Compound & Symmetry & System & Method & Remark & Result \\
\hline
WS3 (tungsten trisulfide) & Pm-3m & uniaxial strain ε = +0.5% along [111] & TM & doubtful: the k-mesh, or the interpolation on it, may be too coarse & volume 25.4 A^3/atom \\
Ni3AgSn2Sb & Cm & - & PBEsol & - & volume 16.9 A^3/atom \\
Er5Ni2Sb & I4/mcm & - & PBE & 4f levels left out & calculated E_g sampled on the k-grid (possibly larger than the full-zone gap, set to 0 when less than 0.1 eV) 0.00 eV \\
Zr2FeNi9 & P4/mmm & - & SOGGA & doubtful: it includes the strain energy of another functional's geometry & enthalpy of formation -0.31 eV/atom \\